Simulation summary

Crystal	Space group	Method	Remark	Result
BaLaMgO₆Ru	#82	HSE06 hybrid DFT	-	theoretical lowest direct bandgap 2.59 eV
LaRu₄Sc₅	#123	r2SCAN meta-GGA	-	average net Bader charge per La atom -0.21 e; average net Bader charge per Sc atom 1.41 e; average net Bader charge per Ru atom -1.71 e
Fe4Ge	P-1	r2SCAN meta-GGA	metallic, and in good metals electrons carry most of the heat	B/G ratio 2.32; longitudinal acoustic velocity 5.70 km s⁻¹; shear-wave speed cs 2.98 km s⁻¹; average acoustic velocity 3.34 km s⁻¹; T_Debye 432 K; κL,min 1.2 W/mK
AlLiPdSc	#216	r2SCAN meta-GGA	-	number of electrons in occupied 3d states per Sc atom 1.8; centre of gravity of the occupied Sc 3d states with respect to the Fermi energy -1.76 eV; number of electrons in occupied 4d states per Pd atom 9.3; centre of gravity of the occupied Pd 4d states with respect to the Fermi energy -3.55 eV; number of electrons in occupied 3p states per Al atom 2.8; centre of gravity of the occupied Al 3p states with respect to the Fermi energy -1.96 eV
Ni₇Ti	#187	r2SCAN meta-GGA	-	color coordinate L* 82; CIE a* 0.00; CIELAB yellow-blue coordinate b* 0.00; C*ab 0.00
MnNi₂Rh	#119	r2SCAN meta-GGA	-	average imaginary part of the interband relative permittivity (800–2500 nm) 60
Au₅In₂Sb₂	#164	r2SCAN meta-GGA	-	E_f -0.09 eV per atom
CuRhTi	#62	r2SCAN meta-GGA	-	partial DOS of Ti 3d states at EF per eV and Ti atom 0.99; partial DOS of Rh 4d states at EF per eV and Rh atom 0.25; partial DOS of Cu 3d states at EF per eV and Cu atom 0.15
BaPd2As2	I4/mmm	r2SCAN meta-GGA	-	average Bader volume of Ba 24.4 Å³; average Bader volume of Pd 20.1 Å³; average Bader volume of As 20.8 Å³
MgMo₂Si₂	#127	r2SCAN meta-GGA	-	average net Bader charge per Mg atom 1.61 e; average net Bader charge per Mo atom -0.08 e; average net Bader charge per Si atom -0.72 e
CePtSn	P-62m	r2SCAN meta-GGA	-	main component Vzz of the EFG tensor at Sn 8.47 ×10²¹ V/m²; asymmetry parameter of the electric field gradient at Sn 0.01
SbSnV₆	#200	r2SCAN meta-GGA	-	partial DOS of V 3d states at EF per eV and V atom 1.07; partial DOS of Sn 5s states at EF per eV and Sn atom 0.004; partial DOS of Sn 5p states at EF per eV and Sn atom 0.082; partial DOS of Sb 5s states at EF per eV and Sb atom 0.004; partial DOS of Sb 5p states at EF per eV and Sb atom 0.045
Sr4CrN4	Pnma	HSE06 hybrid DFT	-	theoretical lowest direct bandgap 2.26 eV; theoretical band gap with SOC 2.04 eV
Sc2RuAl3	P63/mmc	r2SCAN meta-GGA	-	magnetization M 0.07 μ_B/atom
Ca₃Mg₂Zn	#63	r2SCAN meta-GGA	-	cell volume per atom 29.6 Å³ per atom
Ba2SiTe5	Cm	r2SCAN+rVV10	-	E_hull 79 meV atom⁻¹; cohesive energy of the solid 3.78 eV per atom; mass per unit volume 5.07 g/cm3; DFT+SOC formation energy -1.051 eV per atom